DFT results

Q: What does HSE06 ΔSCF on r²SCAN+rVV10 geometries give for a surface Zn atom (bonded to O and 2 F, and to 2 F of the adsorbate; 2.7 Å below the adsorbate-free surface's top heavy atom) beside reacted NF3 (split into NO (with O from the slab, with no bond to the surface) and 3 × F (on Zn)) on fluorinated wurtzite ZnO(10-10), with 11.9 F per nm² (coverage 0.75 per nm²) (remark: its lab check passed, but had no case like this; the surface is metastable, as it has a lower form; other products may be lower)?
A: The Zn 2p3/2 core-level shift with respect to the substrate line is 0.93 eV.

Q: What does HSE06 ΔSCF on r²SCAN+rVV10 geometries give for a surface Zn atom (bonded to 3 S, and to Cl of the adsorbate; 2.2 Å below the adsorbate-free surface's top heavy atom) beside reacted SiCl4 (split into Cl3Si (on S and Zn) and Cl (on Zn)) on bare zinc-blende ZnS(110) (adsorption density 0.82 nm⁻²) (remark: its lab check passed, but had no case like this; other products may be lower)?
A: The Zn 2p3/2 core-level shift with respect to the substrate line is 0.30 eV.